First-principles data

crystal; symmetry; system; method; remark; result
Si–O bond scission in Si(CH3)3-OH, a molecular model of low-k organosilicate glass, via acidic hydrolysis with H3O⁺ in water; -; 3 more waters included explicitly, 1 mol dm⁻³ etchant, proceeds directly with no adduct; LC-ωPBE-D3(BJ)/SMD//B3LYP-D4; "this method missed its lab check; the change with temperature is unreliable; a lower path may exist; probably too high, as the hydronium must stay beside the bond"; "log10 of the Eyring rate constant per bond (s⁻¹) at 80 °C and 1 M etchant 1.2; log10 of the Eyring rate constant per bond (s⁻¹) at 160 °C and 1 M etchant 2.1"
hydroxylated monoclinic ZrO2(-111), with 4.5 bridging OH per nm²; -; "surface Zr atom (bonded to 6 O, and to Cl of the adsorbate; 1.5 Å below the adsorbate-free surface's top heavy atom; one of 2 alike) beside intact adsorbed SiHCl3, coverage 0.75 per nm²"; HSE06 ΔSCF on r2SCAN+rVV10 geometries; "its lab check passed, but had no case like this; its calibration, in a metal, may not carry over; at best metastable, as a reacted form is lower; a bond of the surface opens; less sure for a transition metal in a compound"; binding energy Eb of the zirconium 3d5/2 level with respect to the vacuum level of the surface without adsorbates (calibrated to one measured line) 186.31 eV
Ni(111) with one atom added on the surface; -; reaction Ni* + CO(g) → Ni(CO)* at the added Ni atom (originally bonded to 3 Ni), 1.30 nm² supercell; r2SCAN+rVV10; not checked against measurements; ΔE_rxn for the ligand-uptake step -1.98 eV
rearranged form of bare monoclinic HfO2(001), then modified (O replaced by 2 F: 5.7 per nm²); -; recoil ejection of HfF4 from the surface, kick along the outward normal to the group HfF4 as a whole with ligands that it shared with its neighbours, which has 3 Hf-O and 3 F-Hf bonds to the surface and whose Hf lies 1.69 Å below the highest atom, 1.06 nm² cell at 0 K, one trajectory after a recoil of 11.91 eV; r2SCAN molecular dynamics; may be off, as the trajectory didn't conserve energy well; pull-back force on HfF4 at 209.25 fs 0.60 eV/Å
reaction RhCp(CO)2* + O* → Rh(cyclo[CCHCHCHCH])(CO)2* + OH* on Rh(211) precovered with 7.9 O per nm²; -; supercell area of 1.78 nm²; r2SCAN+rVV10//rev-vdW-DF2; "the same calculation in rev-vdW-DF2 missed its lab check on clean surfaces' barriers; the barrier may be too high, as the path starts above the reactants' lowest state; the layer rearranges into a higher form than its reference, and a lower one may exist; the slab's lower magnetic state isn't used; the clean surface's cell may differ in width"; ΔETS relative to the clean surface (gas-phase reference for both) 3.57 eV
Ga on As's site near the interface of pseudomorphic In0.5Ga0.5As on InP(001); -; 1.0 Å into the In0.5Ga0.5As from interface 1, at a site bonded to 1 Ga + 3 In; DFT-HSE06; "one site in one model; this method missed its lab check"; 69Ga isotropic hyperfine interaction at the main spin-bearing atom, charge state +1 -42.7 MHz
ordered Hf0.5Zr0.5O2; Pc, monoclinic; Y–Ta complex (Y(Zr)–Ta(Hf)), ferroelectric orthorhombic phase with alternating (001) planes of Hf and Zr, q = +1, S = 1/2, near-C1 symmetry; r2SCAN on HSE06 geometries; a lower, rearranged state exists; "summed spin population Σρ(Hf) -0.03 electrons; summed spin population Σρ(O) 1.04 electrons; summed spin population Σρ(Ta) 0.00 electrons; summed spin population Σρ(Y) 0.00 electrons; summed spin population Σρ(Zr) -0.01 electrons"
amorphous Al2O3 film with Mo(110) top and bottom electrodes and 6.2 × 10¹⁴ cm⁻² of extra oxygen; -; "O atom (bonded to 3 Al at 1.73 to 1.90 Å; bonded to the added Al; 2.8 Å into the amorphous Al2O3 from the electrode's outer plane) at Al on Mo's site (1.0 Å outside the electrode's outer plane) in a stack"; PBEsol ΔSCF on r2SCAN geometries; "atoms' shifts narrowly missed their lab check; one small model of the interface; the stack has a lower, rebuilt form; the shift's zero is unsure by a few tenths of an eV"; "O 1s binding energy shift with respect to the average in defect-free amorphous Al2O3 at 3–5.5 Å from the metal -0.34 eV; O 1s core-level shift in the initial-state approximation, referenced to the average over sites 3–5.5 Å from the metal in defect-free a-Al2O3 -0.06 eV; core-hole screening contribution to the O 1s binding energy shift, referenced to the average over sites 3–5.5 Å from the metal in defect-free a-Al2O3 -0.28 eV"
perovskite-phase SrHfO3 with 1 indium and 1 niobium co-substituted for hafnium in every 8 formula units; -; lowest-energy config. found, stress = 0, SG P-1, pseudocubic a ≤ b ≤ c; PBEsol on r2SCAN+rVV10 geometries; not checked against measurements; "mean Born dynamical charge of niobium in the a direction 7.16 e; average Nb Born charge Z* parallel to b 7.19 e; Born effective charge along c averaged over all Nb ions 6.53 e; mean Born dynamical charge of indium in the a direction 3.65 e; average In Born charge Z* parallel to b 3.62 e; Born effective charge along c averaged over all In ions 4.14 e"
β-phase Ga2O3(010) surface after hydroxylation, with areal densities of 5.8 nm⁻² for terminal OH and 5.8 nm⁻² for bridging OH; -; "reaction O-Ga(NMe2)2* + H2O → O-Ga(NMe2)(OH)* + HNMe2 (co-reactant's ligand exchange; following O-H* + Ga(NMe2)3 → O-Ga(NMe2)2* + HNMe2; the grafted Ga is bonded to one O and one OH of the surface), 1.37 nm² supercell"; RPBE//r2SCAN+rVV10; "not checked against measurements; other bonds change too"; "energy of reaction between isolated reactants and isolated products -0.74 eV; E_des of the gaseous product -0.62 eV"
porous OSG (SiCOH) network of composition Si27C18O45H54 with three Si atoms for every two methyl groups; -; reaction Si-CH3 + CH3OH → Si-OCH3 + CH4 of one molecule with one Si-CH3 bond, in the product state for a single 1.84 Å bond selected for its low transition-state energy, attacked Si coordinated by 3 O and 1 C, leaving C by 3 H and 1 Si at 111°, 111° and 112° to that bond; r2SCAN+rVV10; the glass is a bond-switching model; Si···O separation of the attacked centre and the guest molecule's O 1.62 Å
unfunctionalized RuAl(110); -; ordered monolayer of the thiol C12H23F3S (R-SH → RS* + ½ H2, R = 12,12,12-trifluorododecyl), molecular coverage 3.99 nm⁻², 1 per periodic cell; optB88-vdW on rev-vdW-DF2 geometries; "this kind of calculation missed its lab check; r2SCAN+rVV10's magnetism here may be an artefact; such changes were mostly too negative; noisy by about 0.05 eV"; ΔΦ 0.01 eV
sapphire (alumina); -; As at the Al position, N↑ − N↓ equivalent to 0 μB at q = +2 and 1 μB at q = +1; DFT-HSE06; one charge is never the lowest (negative U); "offset ΔQ of the potential energy curve minima for charge states +2 and +1 1.66 amu^½ Å; maximum atomic displacement between charge states +2 and +1 0.17 Å"
a-InGaZnO4 model prepared by cooling at 3 K/ps; -; hydroxyl's O at interstitial H (charge +1); r2SCAN ΔSCF; "a learned potential made the glass; some sites include a lasting rearrangement of the glass"; intersite spread in the chemical shift of the O 1s photoelectron binding energy (1σ, 33 sites) 0.30 eV
RhSi; Pnma; V migration by the vacancy mechanism, on Rh's site, paired with a vacancy of Rh, axes b < a < c; DFT-r2SCAN; "not checked against measurements; an upper bound; activation energies built on it missed their lab check"; "diffusion barrier along [010] 3.04 eV; upper-bound migration barrier for diffusion in the (001) plane 3.16 eV; upper bound on the 3D migration barrier 3.32 eV; maximum saddle-point energy of the dopant-moving jumps, with the lowest dopant–vacancy pair as zero 2.21 eV"
bare TiN(100); -; "surface N atom (bonded to 5 Ti, and to Co of the adsorbate; 0.1 Å below the adsorbate-free surface's top heavy atom) beside intact adsorbed CoCp(CO)2, coverage 0.86 per nm²"; RPBE ΔSCF on r2SCAN+rVV10 geometries; "its lab check passed, but had no case like this; partly dissociated, with a bond stretched by over 18%"; XPS chemical shift of N 1s from the substrate component 0.08 eV
amorphous In-Ga-Zn oxide (In:Ga:Zn = 5:1:6); -; "In atom (bonded to 6 O; 2.55 Å from the defect) at interstitial H (charge +1; as a hydroxyl; nearest metals Zn at 2.4 Å, In at 2.5 Å, In at 2.6 Å, In at 2.7 Å and In at 3.0 Å)"; HSE06 on r2SCAN geometries; "such values missed their lab check, which had only other elements; a learned potential made the glass; the structure isn't a minimum in HSE06; the sign means little, as η is near 1"; ¹¹⁵In quadrupolar coupling constant C_Q -122 MHz
gas-phase dissociation AlCl2(iPr-amd)⁺ → AlCl2 + iPr-amd⁺ (rearranged); -; iPr-amd: N,N'-diisopropylacetamidinato; ωB97M-V//ωB97X-D3(BJ); not checked against measurements; fragmentation energy at 0 K 2.96 eV
gas-phase ion-pair formation e⁻ + GeCl3(OEt) → GeCl2(OEt)⁺ + Cl⁻ + e⁻; -; -; CCSD(T)//ωB97X-D3(BJ); not checked against measurements; Eth (thermochemical, 0 K) 8.27 eV
N diffusion into the Si/Ti-terminated Ti5Si3(0001) surface; -; θ_N = 10.4 nm⁻² (5 atoms/cell), least-bound adatom, IS: lowest on-surface minimum, FS: lowest subsurface minimum at depth ≤ 2.15 Å, rest of the adlayer still adsorbed; rev-vdW-DF2; "not checked against measurements; metastable, as a structure with one of the layer's atoms under the surface lies lower; the highest saddle may be that of a move along the surface; not the effective barrier, as the route passes a lower minimum that would trap the atom"; transition-state energy relative to the initial state, excluding zero-point energy 0.03 eV
fully strained Si0.5Ge0.5 on Si(001); -; "Ge atom (bonded to 3 Si at 2.37 to 2.41 Å and 1 Ge at 2.44 Å; 3.8 Å from the defect's centre; 4.9 Å into the Si0.5Ge0.5 from the interface) at a Ge vacancy (charge -1; spin moment 1 μB; 2.1 Å into the Si0.5Ge0.5 from the interface) in a stack"; r2SCAN ΔSCF on HSE06 geometries; "atoms' shifts narrowly missed their lab check; one small model of the interface; the mean of any spin-split line"; Ge 2p core-level shift relative to the same atom in the defect-free structure -0.31 eV
unpassivated Ag(111) surface; -; reaction CoCp(CO)2 → Co(C5H5)(CO)* + CO* (dissociative adsorption), 1.15 nm² supercell; transition-state theory on RPBE//r2SCAN+rVV10; r2SCAN+rVV10 missed its lab check on barriers; "common logarithm of the barrier-crossing frequency per free site, in s⁻¹, from the gas at 1 Torr and 100 °C -21.7; common logarithm of the barrier-crossing frequency per free site, in s⁻¹, from the gas at 1 Torr and 200 °C -16.9; common logarithm of the barrier-crossing frequency per free site, in s⁻¹, from the gas at 1 Torr and 300 °C -13.7; common logarithm of the barrier-crossing frequency per free site, in s⁻¹, from the gas at 1 Torr and 400 °C -11.4"
initially bare Ru(10-10), after adsorbing 4.4 Br per nm²; -; reaction 1/2 Br2(g) → Br(surface), 0.92 nm² cell; r2SCAN+rVV10; "this method missed its lab check; r2SCAN+rVV10's magnetism here may be an artefact"; "integral reaction energy at this coverage, averaged from zero coverage -2.75 eV; ΔEr averaged over the coverage interval starting at 2.2 nm⁻² and ending at this coverage -2.78 eV"
α-cristobalite SiO2(101) with a single-silanol density of 4.9 × 10^14 cm⁻²; -; "etch step (*NH)3SiF + HF(g) + NH3(g) → (*NH)2SiF2 + *NH2 + NH3(g) (HF breaking the Si-N back bond, with NH3 as the proton's relay; NH in place of three of the site's O neighbours), 1.63 nm² supercell"; ωB97M-V//r2SCAN+rVV10; "r2SCAN+rVV10 missed its lab check on barriers; a higher saddle may lie on the way; the saddle covers only a later part of the step; the saddle covers only part of the step"; "forward activation barrier starting from the adsorbed reactant 0.87 eV; transition-state energy relative to the separated reactants -0.51 eV; reverse barrier from the adsorbed products 0.56 eV; max_(i<j) (Ej − Ei) along the reaction path, including desorption 0.87 eV"